Calculated properties

Sr4Pt2Cd6AlGa7 (space group I-42m) was studied in PET-MAD-S 1.6 (machine-learned potential) (remark: doubtful: the cell and its end members may not have kept one structure), where its Sr2PtCd3Ga4–Sr2PtCd3Al4 mixing energy (P-4m2 endmembers as reference) equals 3.248 meV per atom.
orthorhombic Sr4Pt2Cd6Al5Ga3 (space group Fmm2) was studied in DFT-r2SCAN (remark: doubtful), where its Sr2PtCd3Ga4–Sr2PtCd3Al4 mixing energy (P-4m2 endmembers as reference) equals -4.342 meV per atom.